A (100)-oriented surface of Pb₂HfRuO₆ (lead hafnium ruthenium oxide) (I4/m, No. 87) (film thickness 5.6 Å) was studied in DFT-PBEsol, where its calculated direct band gap equals 0.203 eV. Ge substituting for Bi (next to 8 Bi and 4 Sr) in SrCaBi6 (P4/mmm) (1 in 24) was studied in LAK (remark: doubtful: it includes the strain energy of another functional's geometry), where its substitutional energy equals 0.39 eV. A neutral Te vacancy (site 4 of 5) in MgHg4Te5 (R3m) (40-atom cell) was studied in DFT-HSE06, where its calculated maximum gap around the Fermi energy equals 0.702 eV and its calculated energy gap between occupied and unoccupied states equals 0.702 eV. Within MACE-MPA-0+D3(BJ) (machine-learned potential), the Te_{I} defect (next to 2 Cd) in ordered Cd₀.₅Zn₀.₅I₂ (P-4m2, No. 115) (1 out of 16) is found to have a substitutional energy of 1.74 eV. Within DFT-r2SCAN, Mg₆SiCTe₂ (Fm-3m, No. 225) is found to have a hole conductivity effective mass (directional harmonic mean) of 0.286 m₀ and a maximum zone-centre vibrational frequency of the computational cell of 565.9 cm-1. Within N12, an intermetallic TiTaMoCo(110) slab (F-43m, No. 216) (film thickness 8.7 Å) is found to have a WF of 4.21 eV. RbTlS₅ (rubidium thallium sulfide) (Cm, No. 8) was studied in DFT-PBEsol, where its calculated maximum gap around the Fermi energy equals 1.206 eV and its calculated energy gap between occupied and unoccupied states equals 1.206 eV. Within DFT (LDA), the Cd_{Ti} defect in MnTiVSe₄ (manganese titanium vanadium selenide) (P1, No. 1) (1 out of 4) is found to have a net spin magnetization integrated over the cell of 0.074 μ_B and a maximum atom-resolved spin moment of 4.282 μ_B.